Simulation summary

| Formula | Space group | Theory | Result |
|---|---|---|---|
| ZnAsP | C2 | hybrid DFT (HSE06) | average volume per atom 20 Å^3/atom |
| Au2SrBaP2 | P-3m1 | DFT (r2SCAN) | density ρ 7.713 g/cm^3; mean nearest-neighbour (NN) spacing 2.804 angstrom; length of lattice vector a 4.389 angstrom; cell parameter along the c axis 8.787 angstrom; mean Au-site bond distance (CN = 3) 2.534 angstrom |